Simulation summary

RbBaScWO6 in F-43m | DFT-r2SCAN | shear modulus 97.1 GPa | Young's modulus 242 GPa
Ruddlesden-Popper BaLa2Fe2O7 | r2SCAN+U | shear modulus 80 GPa | Young's modulus 206 GPa
Pt7Ag9Ga2 intermetallic in P3m1 | DFT-r2SCAN | shear modulus 44 GPa | Young's modulus 119 GPa
La2Mg16Al in R3m | DFT-r2SCAN | shear modulus 35 GPa | Young's modulus 81 GPa
Ba8As2Se5 in I4/mmm | r2SCAN+rVV10 | shear modulus 19 GPa | Young's modulus 47 GPa
γ''-NbNi3 in I4/mmm | DFT-r2SCAN | shear modulus 96 GPa | Young's modulus 254 GPa
Lu2MgSiO6 in P21/c | DFT-r2SCAN | shear modulus 118 GPa | Young's modulus 295 GPa
Mg2Ga2Te2S3 in P-3m1 | r2SCAN+rVV10 | shear modulus 23 GPa | Young's modulus 57 GPa
ordered AcAs0.5P0.5 in P6_3/mmc | r2SCAN+rVV10 | shear modulus 38 GPa | Young's modulus 96 GPa
weberite Sr2Sb2O7 | DFT-r2SCAN | shear modulus 89 GPa | Young's modulus 222 GPa
TiCuGe (titanium copper germanide) in P4/nmm | DFT-r2SCAN | shear modulus 76 GPa | Young's modulus 195 GPa
RuGe in Pm-3m | DFT-r2SCAN | shear modulus 75 GPa | Young's modulus 204 GPa